Calculated properties

| Crystal | Case | Functional | Remark | a-axis lattice constant [Å] | b lattice parameter [Å] | c-axis lattice constant [Å] | Unit-cell volume per formula unit (V/Z) [Å^3] | Mean octahedron–anion–octahedron bond angle [°] | Maximum angular distortion of the unit cell from 90° [°] |
|---|---|---|---|---|---|---|---|---|---|
| perovskite-phase SrZrO₃ with 2 interstitial hydrogen and 1 strontium vacancy for every 8 formula units | cell relaxed to zero stress, most favorable configuration found, in space group Pm, pseudocubic coordinate system with a ≤ b ≤ c | PBEsol | not checked against measurements | 4.057 | 4.094 | 4.120 | 68.43 | 154.6 | 0.4 |